Simulation summary

With MACE-MPA-0 (machine-learned potential), we obtain for the TaRuO4(110) surface in I41md (7.2 Å film) a surface energy γ of 1.1 J/m2.

With r2SCAN, we obtain for the MgAgInSe3(010) surface in Cm (4.2 Å film) a surface energy γ of 0.3 J/m2.